DFT results

formula  space group  system  theory  remark  result
monoclinic Hg2 S2 Se1 Te1 Zn2  Cm  -  Stillinger-Weber (force field)  -  G_VRH 24.69 GPa; isotropic Young's modulus in the Voigt–Reuss–Hill (VRH) scheme 66.23 GPa; highest phonon frequency at q = 0 for the cell used in the calculation 418.7 cm⁻¹; energy of mixing ΔE_mix (reference states: HgZnSSe and HgZnSTe, both in space group Cm) 8.002 meV/atom; Poisson's ratio (Voigt–Reuss–Hill average) 0.341; polycrystalline P-wave velocity 3.924 km s⁻¹
LaScGa2  P4/mmm  -  revTPSS  -  formation energy -0.6 eV/atom
tetragonal As4 Cd2 Si1 Sn1  I-42m  neutral Si-on-As antisite, 32-atom cell  HSE12s  -  N(E) within ~0.4 eV of E_F 0.167 states/eV per atom
monoclinic F2 O2 Rb1  C2/m  -  MS-B86bl  -  N(E) within ~0.2 eV of E_F 0.878 states/eV per atom
tetragonal Mn3 Pt12 Sn1  P4/mmm  -  TASK  -  N(E) within ~0.4 eV of E_F 0.609 states/eV per atom; spin polarization around the Fermi energy 11.76 %; largest on-site spin moment 4.245 μ_B
CoNiCu  P4mm  neutral Co-on-Ni antisite (next to 4 Cu and 8 Ni), 54-atom cell  PBEsol  -  N(E) within ~0.4 eV of E_F 1.155 states/eV per atom; spin polarization around the Fermi energy -62.78 %; largest on-site spin moment 1.730 μ_B
thortveitite (Sc2Si2O7)  C2/m  Bi substituting for Si, 1 in 8  r²SCAN  -  substitution energy E_sub 8.6 eV
tetragonal Pt1 Rh1 (110)  I41/amd  9.5 Å film  r²SCAN  -  average nearest-neighbor distance 2.642 Å; height difference between the highest and lowest nuclei in the film 8.021 Å; minimum interatomic distance 2.605 Å
tetragonal Ga1 Pt2 Sb1 Ti2 (110)  I-42d  10.7 Å film  r²SCAN  -  average nearest-neighbor distance 2.547 Å; height difference between the highest and lowest nuclei in the film 9.174 Å; minimum interatomic distance 2.491 Å
LaYPd5Ga2  P4/mmm  Cd substituting for Ga, 1 in 8  SG4  -  N(E) within ~0.4 eV of E_F 0.509 states/eV per atom
rhombohedral K1 Lu1 O2 (11-20)  R-3m  10.1 Å film  PBEsol  -  VBM depth below vacuum 3.6 eV
triclinic H4CdCN2OCl2  P-1  Te substituting for Cl (2-fold site), 1 in 8  HSE06+D3(BJ)  -  theoretical largest E_g near the Fermi energy 2.483 eV; theoretical energy gap between occupied and unoccupied states 1.502 eV; net spin magnetic moment per cell 1 μ_B; largest on-site spin moment 0.413 μ_B
orthorhombic Cr1 In1 S3  Cmc21  2D sheet, 1 layer  rVV10  -  largest on-site spin moment 2.826 μ_B
Ge1 Ni1 Y2  -  (010) thin film, about 8 Å thick (on the ordered crystal's own axes)  PBEsol  -  N(E) within ~0.2 eV of E_F 0.537 states/eV per atom
δ-WN  P-6m2  Rh substituting for W, 1 in 18  vdW-DF3-opt1  doubtful: it includes the strain energy of another functional's geometry  substitution energy E_sub 0.0 eV
YMn2Si  R3m  -  PBEsol  -  compression modulus 133 GPa
tetragonal Sb2 Ti1 V5  P-4m2  In substituting for Sb, 1 in 8  PBEsol  -  N(E) within ~0.4 eV of E_F 1.186 states/eV per atom
cubic Au1 Ga1 Zr6  Pm-3  Zn substituting for Ga, 1 in 4  r²SCAN  -  N(E) within ~0.4 eV of E_F 0.876 states/eV per atom
trigonal Bi1 Pd1 Se1  P3m1  neutral interstitial N atom, 27-atom cell  HLE17  -  N(E) within ~0.4 eV of E_F 0.462 states/eV per atom
orthorhombic Pd3 Pt3 Y2  Pmmm  Ag substituting for Pt (site 3 of 3), 1 in 12  r²SCAN  -  a-axis length 4.056 Å; lattice parameter b 4.104 Å; cell length c 8.297 Å; average nearest-neighbor distance at the 12-coordinate dopant site 2.923 Å; atomic volume change ΔΩ/Ω_0 0.493 %
orthorhombic Sb1 Sc1 Te1 (010)  Pnma  4.0 Å film  r²SCAN  -  surface formation energy 0.5 J m⁻²
AuSbTe  C2/c  (110) surface, 8.4 Å film  HSE06  -  average nearest-neighbor distance 2.696 Å; height difference between the highest and lowest nuclei in the film 7.404 Å; minimum interatomic distance 2.669 Å
Ni2CuSn4  R-3m  -  HISS  -  N(E) within ~0.2 eV of E_F 0.249 states/eV per atom
RhCo3  P4/mmm  (110) surface, 3.6 Å film  PBEsol  -  WF 4.8 eV